We ran r2SCAN ΔSCF on r2SCAN+rVV10 geometries on a C atom (in C4H12N2Sb; bonded to 3 H and N; 1.2 Å above the adsorbate-free surface's top heavy atom) of the adsorbed product of the step O-H* + Sb(NMe2)3 → O-Sb(NMe2)2* + HNMe2 on surface-hydroxylated m-HfO2(-111) (2.3 OH_t and 2.3 OH_br per nm²) (coverage 0.76 per nm²) (remark: its lab check passed, but had no case like this; the product may have lower forms; less sure, as electrons probably drifted into a level that the hole pulls down) and found that its core-level C 1s binding energy (from the vacuum level of the adsorbate-free surface, calibrated to one measured line) is 290.42 eV. When a C atom (in C10H15Sr; bonded to 3 C and Sr; one of 5 alike) of reacted Sr(C5Me5)2 (split into C10H15Sr (on O) and C10H16 (with H from the slab, with no bond to the surface)) on hydroxylated α-cristobalite SiO2(101) (single silanols, 4.9 OH/nm²) (coverage 0.61 per nm²) is calculated with HSE06 ΔSCF on r2SCAN+rVV10 geometries (remark: its lab check passed, but had no case like this; other products may be lower), the core-level C 1s binding energy (from the vacuum level of the adsorbate-free surface, calibrated to one measured line) is 288.60 eV.